First-principles data

Within HSE12, a (100) slab of PbTe₃ [P4/nmm] (11.2 Å thick film) is found to have a computed band gap E_g of 0.00 eV. A neutral vacant Cu site (4-fold site) in Ca₂LaCu₄Si₄ [Immm] (calculated in a cell of 33 atoms) was studied in PBEsol, where its density of states within about 0.4 eV of the Fermi energy equals 0.472 states/eV per atom. A neutral vacant Y site in YTiIr₂Al [I4̄m2] (calculated in a cell of 25 atoms) was studied in rVV10+SOC, where its density of states within about 0.4 eV of the Fermi energy equals 0.671 states/eV per atom. A Ga dopant on an Al site (site 1 of 2) in Mg₂Al₃B₁₀ [P6/mmm] (with 16.7% gallium) was studied in HLE17, where its density of states within about 0.4 eV of the Fermi energy equals 0.108 states/eV per atom. Within mBEEF, the (100) surface of Pt2PdB [Cmcm] (8.4 Å film) (remark: doubtful: it includes the strain energy of another functional's geometry) is found to have a surface energy γ of 1.64 J/m^2. Within PBEsol, a neutral native Sr interstitial in Sr₅Ag₃ [Fmmm] (32-atom supercell, Sr-rich conditions) is found to have a formation energy E_f of 1.57 eV. A (100) slab of Ta₂Co₂Al [P4/mbm] (10.2 Å thick film) was studied in r2SCAN, where its density of states within about 0.2 eV of the Fermi energy equals 0.715 states/eV per atom. Within r2SCAN, BaCaCdPAs [Cmc2₁] is found to have a unit-cell parameter a of 4.400 Å, a unit-cell edge length b of 17.51 Å, a unit-cell edge length c of 7.192 Å, a crystallographic density D_x of 4.743 g/cm3, an average nearest-neighbor distance of 2.833 Å and a closest atom–atom distance of 2.628 Å. Sr₂GeO₄ [P2₁/m] was studied in mBJ, where its computed maximum gap around the Fermi energy equals 5.951 eV and its computed energy gap between occupied and unoccupied states equals 5.951 eV. Within PBEsol, Be₃ZnCd₂Se₃Te₃ [P31m] is found to have an ω_max(Γ) of the simulation cell of 501.8 1/cm, a mixing energy relative to BeCdSeTe and BeZnSeTe in the P3m1 structure of -2.184 meV/atom, a directional harmonic mean hole mass ⟨1/m_h*⟩⁻¹ of 0.312 m_e, a Voigt–Reuss–Hill shear modulus of 26.58 GPa, a Hill-averaged Young's modulus of 69.08 GPa and a Poisson's ratio from the Hill-averaged bulk and shear moduli of 0.299. Within PBEsol, AuCu₂Sn₃ [P6₃/mmc] is found to have a density of states within about 0.4 eV of the Fermi energy of 0.321 states/eV per atom. A Bi dopant on a Sb site in CsRbCd₂Sb₂ [P3̄m1] (1/8 substitution) was studied in LDA (remark: doubtful: it includes the strain energy of another functional's geometry), where its substitution energy equals 0.22 eV. Within HSE06, Ir₄SeO₇ [P1] (middle pair) (remark: doubtful: it includes the strain energy of another functional's geometry) is found to have an E_int of the pair (< 0 for attraction) of -0.743 eV. A neutral native Se interstitial in W₂TiMoSe₈ [Pmm2] (calculated in a cell of 24 atoms) was studied in rVV10 (remark: doubtful: the cells may differ in a second way, such as a distortion that only some of them made, so their differences needn't come from the stated change), where its density of states within about 0.4 eV of the Fermi energy equals 0.390 states/eV per atom. Within r2SCAN, the (100) surface of HfGaAl [P4/nmm] (9.6 Å film) is found to have a workfunction of 4.24 eV. Within r2SCAN, Sr substituting for U in UReB3 [P63/mmc] (1 in 6) is found to have a density of states within about 0.4 eV of the Fermi energy of 0.466 states/eV per atom. Within SCAN, NaSr₂Pb₂B₃N₆ [Fmmm] (remark: doubtful: it includes the strain energy of another functional's geometry) is found to have a mixing energy relative to NaSr₄B₃N₆ and NaPb₄B₃N₆ in the Im3̄m structure of -9.963 meV/atom. Within HSE06, a neutral vacant La site (next to 4 Bi and 8 La) in La₆SnBi [P4/mmm] (calculated in a cell of 32 atoms) is found to have a density of states within about 0.4 eV of the Fermi energy of 1.042 states/eV per atom. Within optB88-vdW, Sr₂PdAg₃Ga₄ [P4̄m2] is found to have a computed band gap E_g of 0.00 eV. A (101̄1) slab of Nb₆Cr₇ [R3̄m] (12.5 Å thick film) was studied in r2SCAN, where its density of states within about 0.2 eV of the Fermi energy equals 1.048 states/eV per atom. A (001) slab of V₁₁Ir [Immm] (18.7 Å thick film) was studied in vdW-DF-C09, where its density of states within about 0.2 eV of the Fermi energy equals 1.216 states/eV per atom. Within PBEsol, a (112̄0) slab of CoNi₃ [R3̄m] (7.3 Å thick film) is found to have a total magnetic moment per atom of 0.94 μ_B/atom. Neutral F at an interstitial site in Ga₃Al₃N₅As [P3m1] (calculated in a cell of 48 atoms) was studied in PBEsol, where its density of states within about 0.4 eV of the Fermi energy equals 0.111 states/eV per atom. A neutral vacant Al site (site 2 of 2) in Co₂NiCuAl₄ [Amm2] (32-atom supercell, referenced to the pure elements) was studied in HSE06 (remark: doubtful: it includes the strain energy of another functional's geometry), where its formation energy E_f equals 2.86 eV.